Simulation summary

| Crystal | Symmetry | Case | Method | Remark | Result |
|---|---|---|---|---|---|
| orthorhombic ZrHfGe2O8 | No. 65 | - | OFR2 | doubtful: it includes the strain energy of another functional's geometry | energy of formation -2.6 eV per atom |
| orthorhombic MgHg2S3 (magnesium mercury sulfide) | No. 36 | - | PBEsol | - | energy of formation -0.6 eV per atom |
| ZrInSn | Cmcm | - | HSE06 | - | energy of formation -0.4 eV per atom |
| tetragonal Mg-Co compound Mg5Co | No. 123 | - | EAM (force field) | doubtful: it relaxed to a cell whose proportions differ from the given one's by over 8% | lowest optical phonon at the zone centre (negative if imaginary) 78.97 cm⁻¹ |
| In2Si2O7 | P21/c | - | r2SCAN+D3(BJ) | - | computed smallest direct gap 3.603 eV |
| cubic Co-Al compound Co3Al | No. 225 | - | r²SCAN | - | net moment 1.2 μB per atom |
| monoclinic Mg3BeSeTeS2 | No. 8 | under uniaxial strain of -0.8% in the [010] direction | r²SCAN | - | lattice constant a 14.79 Å; lattice constant b 4.053 Å; lattice constant c 7.066 Å; density 3.099 g/cm³; mean distance to the nearest neighbour 2.344 Å; shortest distance from Te to its first shell of neighbours 2.478 Å |
| Mo4SiGe | I422 | - | r2SCAN-L | - | density of states within about 0.4 eV of the Fermi level 0.803 states/eV per atom; energy of mixing from Mo2Si and Mo2Ge in the I4/mcm structure 15.39 meV/atom |
| ScNb2Si | P4/mmm | on the lattice of ScNb2Al | PET-OMat-S (machine-learned potential) | - | lowest optical phonon at the zone centre (negative if imaginary) 118.4 cm⁻¹ |
| orthorhombic B3N2P | No. 44 | +3.6% isotropic strain within the (100) plane | r²SCAN | - | volume 8 Å³ per atom |
| B6Ge | R-3m | - | AM05 | - | density of states within about 0.4 eV of the Fermi level 0.140 states/eV per atom |
| monoclinic cobalt pyrophosphate (Co2P2O7) | No. 12 | - | PBEsol | - | net moment 0.5 μB per atom |
| 9R-BaRuO3 | R-3m | -1.6% uniaxial strain along [0001] | SOGGA11 | - | computed band gap 0.0 eV |
| tetragonal BaPdGe3 (barium palladium germanide) | No. 107 | - | PBEsol | - | energy of formation -0.6 eV per atom |
| hexagonal Ru-Rh compound RuRh | No. 187 | - | HISS | - | density of states within about 0.2 eV of the Fermi level 0.763 states/eV per atom; mean Fermi velocity 6.394 10⁵ m/s |
| trigonal IrTeBr | No. 156 | using the IrTeCl cell parameters | HSE06+D3(BJ) | - | computed band gap 1.4 eV |